First-principles data

Crystal, Case, Functional, Remark, Solute-induced increase in specific grain boundary resistance [fΩ m²], Specific resistance [fΩ m²], Average probability that an electron coming from the (2̄ 1̄3 5) grain is reflected [%], Average probability that an electron coming from the (3̄ 3̄ 2) grain is reflected [%], G/A (Landauer) [×10¹⁵ S/m²]
interstitial O at the asymmetric 33.6° grain boundary (-2 -13 5)/(-3 -3 2) (Σ33) in bcc Mo, "site ranked 28 of 90 from the most stable by a learned potential, 0.72 solute atoms per nm²", LAK + Landauer transport, the same calculation in r2SCAN missed its lab check on pure metals' clean boundaries, 0.038, 0.925, 52.3, 51.8, 0.5625